Calculated properties

Calculations on In–O bond cleavage in InF₂(H₂O)-OIn(OH)₂(H₂O) (a cluster model of In₂O₃) by H₂O₂ in aqueous solution with the reagent's O–O bond left intact (3 further explicit waters, etchant at 1 mol/L, a path on which the metal first binds the new group) with ωB97M-V/C-PCM//B3LYP-D4 (remark: this method missed its lab check; the change with temperature is unreliable; a structure keeps a stray imaginary mode; the metal has fewer neighbors than in many solids, so may react far more easily than its film; the metal may hold too few waters; ωB97M-V's barriers on metals are below measured ones; forms with a further bridge, which can be much lower, were left out) yield a decadic logarithm of the Eyring–Polanyi rate per bond in s⁻¹ at 80 °C with etchant at 1 mol dm⁻³ of 7.3. Calculations on the cleavage of the Si–O bond by aqueous HF₂⁻ in the Si(OSiH₃)(OH)₂-OSiH₃ cluster model of SiO₂ (no further explicit waters, etchant at 1 mol/L, associative path) with r2SCAN-D4/SMD//B3LYP-D4 (remark: this method missed its lab check; the change with temperature is unreliable; with so few waters the barrier may be far off) yield a decadic logarithm of the Eyring–Polanyi rate per bond in s⁻¹ at 80 °C with etchant at 1 mol dm⁻³ of 7.0.